Simulation summary

Compound, System, Theory, Remark, Result
gaseous Cr(CO)2, name: dicarbonylchromium, r2SCAN-D4//ωB97X-D3(BJ), "a ground state's spin is unsure; this method's vertical and adiabatic electronic energies are in an impossible order, so at least one is poor", adiabatic electron affinity 0.78 eV
(001)-oriented monoclinic HfO2 on amorphous SiO2, Hf atom (bonded to 6 O at 2.04 to 2.37 Å; 2.1 Å from the defect's centre; 1.5 Å into the monoclinic HfO2 from the interface) at an O vacancy (charge -2; 3.4 Å into the monoclinic HfO2 from the interface) in a stack, PBEsol ΔSCF on HSE06 geometries, atoms' shifts narrowly missed their lab check; one small model of the interface; the frozen core made Hf's shifts 21% too large in test molecules, core-level Hf 4f binding-energy shift (relative to the same atom without the defect) -1.67 eV; initial-state part of the Hf 4f shift (relative to the same atom without the defect) -0.85 eV; final-state (screening) part of the Hf 4f shift (relative to the same atom without the defect) -0.82 eV
"hydrogen-passivated (2×1) reconstruction of the germanium (001) surface, outside the reaction site", "reaction Cl* + H* → HCl(g) (recombinative desorption) at neighbouring atoms of two dimers in one row (Ge-Cl and Si-H), slab model with a 2.56 nm² lateral cell", RPBE//r2SCAN+rVV10, not checked against measurements, reaction energy (to the separated products) 2.03 eV
"aqueous SiH2(OH)-Ge(SiH3)3 + F⁻ reaction (Si–Ge cleavage, SiGe cluster model)", "with 3 extra explicit water molecules and 1 M etchant, via an associative route", LC-ωPBE-D3(BJ)/SMD//B3LYP-D4, this method missed its lab check; ωB97M-V's barriers for Ge and SiGe are far above those from measured etch rates, "Gibbs energy barrier at 25 °C (largest rise from the reactants or any minimum reached first) 42.5 kJ/mol; log10 of the Eyring rate per bond in s⁻¹ (25 °C, 1 mol/L of etchant) 5.3"